First-principles data

With r2SCAN+U, we obtain for CuMgV2O7 (P2/c) a shear modulus G of 36 GPa and an E-modulus of 95 GPa.
Calculations on Hg₂CdS₃ (Cc, #9) with HSE06 with spin-orbit coupling yield an Eg,dir − Eg (HSE06+SOC) of 0.00 eV and a SOC-induced band gap narrowing (HSE06) of 0.01 eV.
With DFT-r2SCAN, we obtain for HfAg3 (Pmmn) a shear modulus G of 41 GPa and an E-modulus of 112 GPa.
With DFT-r2SCAN, we obtain for Zr8SnSi7 (P-1) a net magnetic moment μ of 0.00 μB per atom.